Calculated properties

PET-OMat-S (machine-learned potential) predicts that the (1 0 0) facet of Ruddlesden–Popper NaPrTiO4 (7.4 Å thin film) has a surface energy σ of 0.8 J/m². HISS+SOC predicts that the (1 0 0) facet of SrMgHfPt2 (I-4m2, no. 119) (6.5 Å thin film) (remark: doubtful: it includes the strain energy of another functional's geometry) has a surface energy σ of 1.2 J/m². r2SCAN meta-GGA gives the (11-20) facet of CaIn2Ge2 (P-3m1, no. 164) (8.9 Å thin film) a surface energy σ of 0.7 J/m². HSE06 hybrid DFT predicts that the (100) surface of ZrAu2 (I4/mmm) (8.9 Å film) (remark: doubtful: it includes the strain energy of another functional's geometry) has a surface energy σ of 1.9 J/m². HISS+SOC gives the (1 0 0) facet of MgY2Ga2 (P4/mbm, no. 127) (3.7 Å thin film) (remark: doubtful: it includes the strain energy of another functional's geometry) a surface energy σ of 1.4 J/m². r2SCAN meta-GGA gives the (1 0 0) facet of Mg8Pd2Sn3 (Cmmm, no. 65) (13.0 Å thin film) a surface energy σ of 0.6 J/m². r2SCAN meta-GGA gives the (1 1 0) facet of V3W2Al (P4/mmm, no. 123) (8.8 Å thin film) a surface energy σ of 2.7 J/m². HISS predicts that the (001) surface of MnPt6Ni5 (P2/m) (6.5 Å film) (remark: doubtful: it includes the strain energy of another functional's geometry) has a surface energy σ of 1.5 J/m². r2SCAN meta-GGA gives the (1 0 0) facet of NpAs2 (neptunium diarsenide) (P4/nmm, no. 129) (5.9 Å thin film) (remark: doubtful: it includes the strain energy of another functional's geometry) a surface energy σ of 1.3 J/m². DFT (PBEsol) predicts that the (11-20) facet of BeZn2SeTe2 (P3m1, no. 156) (6.1 Å thin film) has a surface energy σ of 0.4 J/m². rev-vdW-DF2 gives the (1 0 0) facet of BaGaAlTe4 (P4/nbm, no. 125) (16.8 Å thin film) (remark: doubtful: it includes the strain energy of another functional's geometry) a surface energy σ of 0.3 J/m². r²SCAN+D3(BJ)+SOC gives the (11-20) facet of K6AsBi (P-6m2, no. 187) (14.9 Å thin film) (remark: doubtful: it includes the strain energy of another functional's geometry) a surface energy σ of 0.3 J/m².